Calculations on the reaction Rh(C2H4)2(acac)* → Rh(C2H4)2* + acac* on Rh(111) precovered with 5.7 NH per nm² (1.57 nm² cell, acac: acetylacetonate) with RPBE//rev-vdW-DF2 (remark: the barrier may be far too high, as the path may not begin at the reactant's lowest pose; the reactant is unbound in this method, so this means little) yield an intrinsic activation energy of the surface step, from the adsorbed reactant of 2.67 eV. Calculations on an O atom (neighbours Ga at 1.84 Å (which has 5 O), Ga at 1.87 Å (4 O), Zn at 2.33 Å (6 O)) in amorphous In-Ga-Zn oxide (In:Ga:Zn = 1:2:1) (defect-free, quenched sample 7, 1 eV broadening, energy scale calibrated to ZnO's measured peak) with r²SCAN with a full core hole (remark: not checked against measurements; a learned potential made the glass) yield a X-ray absorption cross-section σ at O K-edge peak 1 of 3 of 1.12 Mb, a maximum cross-section σ_max of O K-edge absorption peak 2 of 3 of 0.98 Mb and an oxygen K-edge X-ray absorption cross section at peak 3 of 3 of 0.35 Mb. Calculations on the band of the rock of CH3 bonded to N (mixed with the N-C stretch of CH2 bonded to N and Ru; the higher in wavenumber of 2 such; one mode per cell) at the reacting site after the step NMe2* → MeN=CH2* + H* (earlier: NMe2 is adsorbed alone) on bare Ru(0001) (1.0 nm² cell) with r²SCAN+rVV10 (remark: not checked against measurements; the product may have lower forms) yield an absolute IR intensity A per cell (E-field perpendicular to the surface) of 0.0 km/mol. Calculations on the reaction Al(C2H5)3* → Al(C2H5)2* + C2H5* on Al/Ni-terminated NiAl(110) precovered with 1.2 iPr-amd per nm² (1.64 nm² cell, iPr-amd: N,N'-diisopropylacetamidinate) with harmonic transition-state theory on RPBE//rev-vdW-DF2 (remark: the layer rearranges into a higher form than its reference, and a lower one may exist; an earlier saddle may be higher; may be too fast, as any rise to the separated fragments isn't counted; the reactant is unbound in this method, so this means little) yield a log₁₀ of the forward rate constant k_f (s⁻¹) at 200 °C of 2.7, a log₁₀ of the forward rate constant k_f (s⁻¹) at 300 °C of 4.4 and a log₁₀ of the forward rate constant k_f (s⁻¹) at 400 °C of 5.6. With RPBE on rescaled r²SCAN geometries, we obtain for a free-standing 0.23 nm thick (100) film of ZrN (space group Fm-3m) (1 atomic layer, 300 K, current along [001]) (remark: not checked against measurements; functionals differ widely on its moments) a ballistic-limit G/W of 3.39 G₀/nm, a ballistic conductance per unit area of 1.14 ×10¹⁵ S/m², a ballistic conductance per unit area normalised by its bulk value of 1.10, a conductivity relative to bulk at the same constant relaxation time of 0.591 and a relative contribution of the majority spin channel to the total ballistic conductance of 74 %. With RPBE//rev-vdW-DF2, we obtain for the elementary step Al(CH3)2Cl* → Al(CH3)2* + Cl* on the EtCp-precovered (2.5 per nm²) Al-terminated RuAl(100) surface (1.61 nm² cell) (remark: the saddle has no imaginary mode on a rigid slab; the layer rearranges into a higher form than its reference, and a lower one may exist; the search may have missed a lower arrangement of the layer; the reactant is unbound in this method, so this means little; the top lies below the separated reactants or products) an intrinsic activation energy of the surface step, from the adsorbed reactant of -0.14 eV. Calculations on the aluminum–vacancy complex (AlZn–VIn) in indium gallium zinc oxide InGaZnO4 (space group P2/m) (with its cations ordered, on the In site with 6 O neighbours at a mean 2.19 Å, net spin 1 μB at charge +1 and 2 μB at charge 0, in a metastable form at charge +1) with hybrid DFT (HSE06) (remark: the same atoms are lower as another defect; may be a broken-symmetry spin state; one charge is never the lowest (negative U); the spin is unsure; the carrier changes its orbital on the way; from an extrapolated curve; such barriers missed their lab check, and real ones can be far lower) yield a Marcus hole-capture barrier, q = 0 of 0.09 eV. Calculations on the gallium–platinum complex (GaSi–PtSi) in diamond cubic Si (charge 0, spin 1/2, about Cs symmetry, nucleus: Si with 1 Pt at 2.33 Å and 3 Si at 2.35 to 2.39 Å, 2.33 Å from the atom with the most spin, mean of 2 alike) with DD-PBE0 on HSE06 geometries (remark: the isotropic part lacks core polarization) yield an A_iso(²⁹Si) of -18.1 MHz and a ²⁹Si dipolar hyperfine coupling T (A∥ = a_iso + 2T) of -5.94 MHz. With TASK, we obtain for N_O point defect close to the interface of amorphous Al2O3 on amorphous InGa3Zn2O8 (5.2 Å into the amorphous Al2O3 from interface 1, at a site bonded to 4 Al) (remark: one site in one model; a metastable level in HSE06; includes a wider rearrangement of the stack; not converged with the cell's size; the same calculation in HSE06 missed its lab check) an E_t − E_v (+5/+4), a-InGa3Zn2O8 of 1.07 eV and an E_t − E_v (+2/+1), a-InGa3Zn2O8 of 0.68 eV. Calculations on ZrCl4 adsorbed on AlN(10-10) with one NH2 on each top Al and one H on each top N (coverage 1.08 per nm², intact) with HSE06-D3//r²SCAN+rVV10 (remark: not checked against measurements) yield an adsorption energy, negative when adsorption is favourable of -2.39 eV. Calculations on the aluminum–vacancy complex (AlTi–VO) in tetragonal SrTiO3 (charge +2, spin 1/2, on the O site with 4 Sr and 2 Ti at a mean 2.49 Å, about C1 symmetry, nucleus: Ti with 6 O at 1.83 to 2.28 Å, 2.28 Å from the atom with the most spin, mean of 2 alike) with r²SCAN on HSE06 geometries (remark: some of the distortion may be the host's own; in a test radical the isotropic part was over 25% off the all-electron value) yield an A_iso(⁴⁷Ti) of 1.28 MHz and a dipolar hyperfine constant T for ⁴⁷Ti (A∥ = a_iso + 2T) of -0.24 MHz. Calculations on vacancy-assisted palladium migration in molybdenum carbide Mo2C (space group Pbcn) (on Mo's site, paired with a vacancy of Mo, axes a < c < b) with optB86b-vdW on r²SCAN geometries (remark: not checked against measurements; activation energies built on it missed their lab check) yield a migration barrier E_m (∥ [001]) of 2.85 eV, an upper-bound migration barrier for diffusion in the (010) plane of 2.96 eV, an upper bound on the migration barrier for three-dimensional diffusion of 2.96 eV and an E_saddle,max (solute hops) − E_min (solute–vacancy pair) of 1.93 eV. With hybrid DFT (HSE06), we obtain for substitutional tungsten on the hafnium site (WHf) in monoclinic HfO2 (with the pure elements as reservoirs) (remark: a hybrid suits this metal reservoir poorly; not checked against measurements) a formation energy E_f of the defect with charge +2 for a Fermi level at the top of the valence band of -0.11 eV. Calculations on the gas-phase reaction Mo(MeCp)(CO)(NO) + Si(OH)3(Si(OH)3) → Mo(Si(OH)3)2(MeCp)(CO)(NO) (second reactant: a molecular model of an oxygen vacancy, which is an Si-Si bond; surface modeled: silica) with ωB97X-D3(BJ) (remark: another of the model's groups binds in the highest saddle, which may lie too low) yield an activation entropy at 298 K and 1 bar relative to the separated reactants on the singlet surface of -232.8 J/(mol K) and a zero-point vibrational energy contribution to the enthalpy of activation from separated reactants along the singlet path of 8.8 kJ/mol. With r²SCAN+rVV10, we obtain for 4H-SiC(000-1) (top C atoms each bonded to one H) after replacing 3.1 H/nm² with I (0.98 nm² cell) (remark: on the hexagonally stacked one of this polytype's two terraces; this method missed its lab check on level shifts) a shift of the vacuum level from the unmodified surface, relative to the potential deep in the slab of 1.08 eV. Calculations on H2 on Al/Co-terminated CoAl(110) in the presence of preadsorbed chlorine (7.7 × 10¹⁴ atoms/cm²) (0.91 nm² cell) with rev-vdW-DF2 (remark: this method missed its lab check on clean surfaces; it may split as it lands) yield a surface binding energy of the adsorbate, E_b (negative if bound) of -0.07 eV. Calculations on a Zn atom (bonded to 4 O; 2.74 Å from the defect) at an O vacancy (charge +2; the missing O was bonded to 2 In and 2 Zn; nearest metals In at 2.4 Å, In at 2.7 Å, Zn at 2.7 Å, Zn at 2.7 Å and Zn at 2.7 Å) in amorphous In-Zn oxide (In:Zn = 1:1) with DFT (r2SCAN) (remark: such values missed their lab check; a learned potential made the glass) yield an electric quadrupole interaction constant C_Q(⁶⁷Zn) of 24.6 MHz and a quadrupole asymmetry parameter η of 0.53. With HSE06-D3(BJ)//r²SCAN+rVV10, we obtain for the etch step (*N)2GeF2 + HF(g) + H2O(g) → (*N)GeF3···*NH + H2O(g) (HF adding across the Ge-N back bond, with H2O as the proton's relay; once the site has reacted with 1 HF; Ge in place of the reacting Si atom; the site also has a dative bond to *NH2) on β-Si3N4(0001) surface with 6.0 NH2 groups and 6.0 NH groups per nm² (1.50 nm² cell) (remark: not checked against measurements) a co-adsorption energy of the two reactant molecules (negative if bound) of -1.49 eV. With DFT (r2SCAN), we obtain for an O atom (bonded to 3 Ga at 1.85 to 1.98 Å) in a-GaZnO (Ga:Zn = 5:1) (defect-free, quenched sample 4) (remark: such values missed their lab check; a learned potential made the glass) a ¹⁷O quadrupolar coupling constant C_Q of 6.12 MHz and a quadrupole asymmetry parameter η of 0.44. Calculations on the carbon–vacancy complex (CAs–VAs) in cubic GaAs (charge -1, spin 1/2, about C1 symmetry, nucleus: As with 4 Ga at 2.44 to 2.51 Å, 2.48 Å from the atom with the most spin) with hybrid DFT (HSE06) (remark: this charge is never the stable one; the isotropic part lacks core polarization; in a test radical the isotropic part was over 25% off the all-electron value) yield an isotropic part of the ⁷⁵As hyperfine interaction of 122 MHz and a b(⁷⁵As) (anisotropic hf term, A∥ = a + 2b) of 18.2 MHz. Calculations on F on O's site next to N on O's site in MgO (space group Fm-3m) (charge 0, atom: N with 6 Mg at 2.04 to 2.08 Å, part of the defect) with r²SCAN ΔSCF (remark: such values missed their lab check) yield a N 1s XPS chemical shift vs. N on the O site (q = -1) of 0.57 eV, an initial-state component of the N 1s XPS chemical shift, referenced to nitrogen substituting for oxygen in the -1 charge state of 0.59 eV and a final-state screening term in ΔE_B(N 1s) relative to N_O(q = -1) of -0.02 eV. Calculations on Be on C's site next to a vacancy of C in C (space group Fd-3m) (charge -3, spin 1/2, about Cs symmetry, nucleus: C with 3 C at 1.49 to 1.52 Å, 2.68 Å from the atom with the most spin) with DD-PBE0 on HSE06 geometries yield an A_iso(¹³C) of -8.41 MHz, a ¹³C anisotropic hyperfine parameter b (A∥ = a + 2b) of -0.44 MHz and an atomic spin population (Voronoi partitioning) of 0.002 electrons. Calculations on an O atom (neighbours Ga at 1.86 Å (which has 4 O), Ga at 1.89 Å (5 O), Ga at 1.92 Å (4 O)) in Ga2O3 (amorphous) (defect-free, quenched sample 7, 1 eV broadening, energy scale calibrated to ZnO's measured peak) with r²SCAN with half a core hole (remark: such values missed their lab check; a learned potential made the glass) yield a rising-edge energy at 0.25 Mb in the O K-edge absorption spectrum of 533.16 eV, a centre of gravity of the oxygen K-edge X-ray absorption spectrum over 528–548 eV of 539.12 eV, a photon energy of the 1st of 2 absorption maxima at the oxygen K edge of 536.7 eV and an O K-edge absorption peak energy (2nd of 2 peaks) of 540.9 eV. With LAK on r²SCAN geometries, we obtain for a Ga atom (bonded to 4 O; 3.59 Å from the defect) at an O vacancy (charge 0; the missing O was bonded to 2 Ga and 1 Zn; nearest metals Ga at 1.5 Å, Ga at 1.6 Å, Zn at 3.3 Å, Ga at 3.3 Å and Ga at 3.5 Å) in a-GaZnO (Ga:Zn = 2:1) (remark: such values missed their lab check; a learned potential made the glass) a ⁷¹Ga QCC (C_Q) of -15.3 MHz. With DFT (r2SCAN), we obtain for diffusion of the pair of substitutional Cu and a vacancy on Si sites along the coincidence interface of tetragonal MoSi2(110) with Ti-terminated TiN(111) (matched at 4:9 surface cells, rotated by 0.1°, TiN strained by 0.9% and 0.6%) (remark: this method missed its lab check; an idealized interface) a point-defect segregation energy from bulk MoSi2 (negative if exothermic) of -1.23 eV. With B3LYP-D4/C-PCM with 12 explicit outer waters, we obtain for [Pt(SO4)(OH)2(H2O)3] in aqueous solution (octahedral, singlet, ligand bound by 1 sulfuryl O; ligand, in any protonation state: sulfate) an average bond length between Pt and the ligand's sulfuryl O atoms of 2.020 Å, a Pt–O(H) bond length (avg.) of 1.980 Å, an average Pt–O distance to the coordinated water molecules of 2.059 Å, a number of hydrogen bonds donated to outer-sphere water molecules of 5 and a number of hydrogen bonds accepted from outer-sphere water molecules of 5. With rev-vdW-DF2, we obtain for an ordered monolayer of the carboxylic acid C12H24O2 (R-COOH → RCOO* + ½ H2, R = undecyl) on clean nickel (111) surface (4.81 molecules per nm², 1 per cell) (remark: this kind of calculation missed its lab check; such tilts were far too large) a chain tilt angle from the surface normal of 35 °. With PBEsol on HSE06 geometries, we obtain for the fluorine–lanthanum complex (FO–LaZr) in ordered Hf0.5Zr0.5O2 (space group Pc) (polar orthorhombic phase, Hf and Zr in alternate (001) planes, charge +1, spin 1/2, on the O site with 2 Hf and 1 Zr at a mean 2.11 Å, about C1 symmetry, nucleus: La with 7 O at 2.29 to 2.94 Å and 1 F at 2.47 Å, part of the defect, 2.32 Å from the atom with the most spin) (remark: a lower, rearranged state exists; the isotropic part lacks core polarization) an A_iso(¹³⁹La) of 57.7 MHz and an anisotropic ¹³⁹La hyperfine coupling constant b (A∥ = a + 2b) of 53.6 MHz. With r²SCAN-D4//ωB97X-D3(BJ), we obtain for the gas-phase reaction Al(C2H5)(OH)2 + H2O → Al(OH)3 + C2H6 (remark: the same calculation in ωB97M-V missed its lab check on activation energies) an enthalpy barrier at 298 K with respect to the free reactants on the singlet potential energy surface of -25.0 kJ/mol. With optB88-vdW//rev-vdW-DF2, we obtain for bond scission in (CH3)2NNH2* to give N(CH3)2* and NH2* on Ir(111) with a pre-existing NH adlayer of density 7.8 nm⁻² (1.03 nm² cell) (remark: the same calculation in rev-vdW-DF2 missed its lab check on clean surfaces' barriers; the layer has a lower arrangement that the search missed) an intrinsic activation energy of the surface step, from the adsorbed reactant of 0.79 eV. Calculations on polar Pca2₁ ZrO2 containing La on 6.25% of cation sites together with compensating O-site vacancies on 1.56% of O sites ((001) film at +3% biaxial strain, one quasi-random Zr30La2O63 cell, uniform polarization reversal with oxygen crossing the cation planes, through Pbcm) with DFT (LDA) (remark: not checked against measurements) yield a polarization switching barrier of 125.6 meV per formula unit, an energy offset of the reversed-polarization state from the starting state, without dopant migration of 5.9 meV per formula unit and a P_s along c (ΔP/2) of 68.8 μC/cm². With ωB97M-V/SMD//B3LYP-D4 with no outer waters, we obtain for the aqueous conversion of [Hg(NH2OH)(OH)(H2O)2]⁺ (distorted seesaw, singlet, ligand bound by 1 amine N, protonated at O on N) to [Hg(NH2OH)(OH)(H2O)]⁺ (T-shaped, singlet, ligand bound by 1 amine N, protonated at O on N) (balanced by liquid water; ligand, in any protonation state: hydroxylamine) (remark: not checked against measurements) a standard Gibbs energy change (ΔG°, 25 °C) of -0.8 kJ/mol.